KAuCd$_{4}$As$_{2}$ (R-3m), wavelength: 633, thickness: 10 | r2SCAN meta-GGA | lowest plasma energy ħω_p over all polarisations 0.52 eV | optical reflectivity at a wavelength of 633 nm 37 % | negative of the ratio of the real to the imaginary part of the permittivity at 633 nm 0.00 | color coordinate L* 69 | colour coordinate a* -1 | CIE 1976 colour parameter b* -9
LiCd$_{2}$Ga (Fm-3m) | r2SCAN meta-GGA | average volume per atom 18.6 Å³ per atom
K$_{5}$Ti$_{3}$O$_{6}$F$_{5}$ (P2$_{1}$) | HSE06 hybrid DFT | calculated energy band gap 2.81 eV
La2ZnGeN4 (P21/m) | r2SCAN meta-GGA | net magnetization 0.00 μB per atom
KNa2AgO2 (Pnnm) | r2SCAN meta-GGA | net magnetization 0.00 μB per atom
defect chalcopyrite HgIn$_{2}$Se$_{4}$ | r2SCAN+rVV10 | volumetric mass density 6.20 g/cc | decomposition energy ΔE$_{d}$ (compound minus competing phases) -22 meV per atom | energy of cohesion 2.98 eV per atom; vs expt.: density 6.3 g/cm³ (defect chalcopyrite)
ferruccite (NaBF4) (Cmcm) | HSE06 hybrid DFT | static ε$_{r}$ 4.7
SbOBr (Pnma) | r2SCAN+D4 | ν (strongest Raman line) 177 1/cm | dS/dΩ of the strongest Raman line with ω > 50 cm⁻¹ 14344.5 10⁻⁹ per cm and steradian | combined scattering efficiency of all Raman peaks above 50 cm⁻¹ (longitudinal optical phonons omitted) 19640.3 10⁻⁹ per cm and steradian | contribution of the strongest Raman mode to the total peak area above 50 cm⁻¹ (without longitudinal optical modes) 73 % | maximum phonon frequency ω$_{max}$ at the Gamma point (no NAC) 638 1/cm
SrSbO$_{2}$Br (Cmcm) | HSE06 hybrid DFT | average volume per atom 20.2 Å³ per atom
TaReTcSb (P4/nmm) | r2SCAN+rVV10 | net magnetization 0.00 μB per atom
PrTbO$_{2}$Te (P4/mmm) | r2SCAN meta-GGA | E$_{f}$ -3.20 eV per atom
K$_{2}$BeSe$_{2}$ (Ibam) | r2SCAN+rVV10 | volumetric mass density 3.11 g/cc | energy of cohesion 3.47 eV per atom
Re₂TcB (Cmcm) | r2SCAN meta-GGA | volumetric mass density 16.34 g/cc | decomposition energy ΔE$_{d}$ (compound minus competing phases) -3 meV per atom | energy of cohesion 7.14 eV per atom | density of states at the Fermi level 0.59 per eV per atom
KTlWO$_{4}$ (P-1) | HSE06 hybrid DFT | calculated minimum direct band gap 5.22 eV | calculated electronic band gap E$_{g}$ with SOC included 4.80 eV
BaPd2Cd2 (I4/mmm) | r2SCAN meta-GGA | net magnetization 0.00 μB per atom
ZnCrO4 (Cmcm) | HSE06 hybrid DFT | calculated minimum direct band gap 3.34 eV
LuNiBN (P4/nmm) | r2SCAN meta-GGA | E$_{f}$ -1.22 eV per atom
ThAsPo3 (P4/nmm) | r2SCAN+rVV10 | net magnetization 0.00 μB per atom
LiAlSn2As4 (Pc) | at 0 K, r2SCAN | largest clamped electro-optic coefficient 4.00 pm/V | maximum clamped electro-optic figure of merit n³r 132.1 pm/V | maximum clamped electro-optic figure of merit n³r/ε (ε along the field) 10.42 pm/V
KP$_{7}$ (P2$_{1}$/m) | HSE06 hybrid DFT | calculated minimum direct band gap 2.20 eV
RhTeBr (Pnma) | a learned potential, quasi-harmonic to first order, on a structure that the potential relaxed and DFT didn't | MLIP-predicted c-axis CTE at 300 K 13.5 ppm/K
r-BS | r2SCAN+rVV10 | electron band mass 0.45 m_e
Sr2H2(BH4)I (R3m) | r2SCAN meta-GGA | E$_{f}$ -0.71 eV per atom
Na3AuS2 (R-3c) | r2SCAN+rVV10 | volumetric mass density 4.02 g/cc | decomposition energy ΔE$_{d}$ (compound minus competing phases) -19 meV per atom | energy of cohesion 3.26 eV per atom